First-principles data

With r2SCAN+rVV10, we obtain for BaSr₂Pt (space group Cmcm, orthorhombic) a magnitude of CQ(Sr) of 17.7 MHz and a highest NQR transition frequency for Sr of 2.92 MHz.
With r2SCAN, we obtain for LiAsF6 (space group R-3) a magnitude of CQ(As) of 1.85 MHz, a highest NQR transition frequency for As of 0.925 MHz, a Vzz at the F nucleus of 20.3 ×10²¹ V/m² and a (Vxx − Vyy)/Vzz at the F site of 0.05.
With r2SCAN+rVV10, we obtain for Cs₂SrSnBr₆ (space group P4/mmm, tetragonal) a magnitude of CQ(Sr) of 14.0 MHz, a highest NQR transition frequency for Sr of 2.34 MHz, a Vzz at the Sn nucleus of 1.68 ×10²¹ V/m² and a (Vxx − Vyy)/Vzz at the Sn site of 0.00.
Calculations on SrMg₂Rh₂B (space group P4/mmm, tetragonal) with r2SCAN yield a magnitude of CQ(Mg) of 7.60 MHz, a highest NQR transition frequency for Mg of 2.28 MHz, a Vzz at the Rh nucleus of 5.73 ×10²¹ V/m², a (Vxx − Vyy)/Vzz at the Rh site of 0.95, a Vzz at the B nucleus of 1.82 ×10²¹ V/m² and a (Vxx − Vyy)/Vzz at the B site of 0.00.
Calculations on HfPtAl₂ (space group Cmcm, orthorhombic) with r2SCAN yield a magnitude of CQ(Al) of 4.01 MHz and a highest NQR transition frequency for Al of 1.20 MHz.
With r2SCAN, we obtain for SrMg₅In₂ (space group Immm, orthorhombic) a magnitude of CQ(In) of 26.7 MHz and a highest NQR transition frequency for In of 4.14 MHz.
With r2SCAN, we obtain for ZnMnN (space group Cm, monoclinic) a magnitude of CQ(Mn) of 24.8 MHz, a highest NQR transition frequency for Mn of 7.26 MHz, a Vzz at the N nucleus of -0.71 ×10²¹ V/m², a (Vxx − Vyy)/Vzz at the N site of 0.27, a magnitude of CQ(N) of 0.349 MHz and a highest NQR transition frequency for N of 0.285 MHz.
Calculations on HfTaSe₄ (space group C2/m, monoclinic) with r2SCAN+rVV10 yield a magnitude of CQ(Ta) of 1077 MHz and a highest NQR transition frequency for Ta of 227 MHz.